r2SCAN meta-GGA run on NiCu₆Zn (space group P4/mmm), (001) plane strained biaxially by -1.5% finished: volume = 11.4 Å³ per atom
SevenNet-l3i5 (machine-learned potential) run on LaAuSn (space group P6₃mc) finished: volume = 26.6 Å³ per atom
r2SCAN meta-GGA run on Hf4AuHgC2 (space group P-6m2) finished: volume = 16.7 Å³ per atom
EAM (force field) run on Pt₅Cu₃ (space group Cmmm) finished: volume = 13.4 Å³ per atom
r2SCAN+SOC run on Ag₉Pt (space group Pmmm) finished: volume = 17.0 Å³ per atom
HSE12s run on MoNi7 (space group P-6m2), -0.5% biaxial strain in the (0001) plane finished: volume = 10.8 Å³ per atom
MACE-MPA-0 (machine-learned potential) run on ZrPt₇ (space group Fm3̄m), -1.5% [111] uniaxial strain finished: volume = 16.2 Å³ per atom
MACE-MPA-0 (machine-learned potential) run on WTi₂O₆ (space group C2) (remark: doubtful: it relaxed to a cell whose proportions differ from the given one's by over 8%) finished: volume = 21.0 Å³ per atom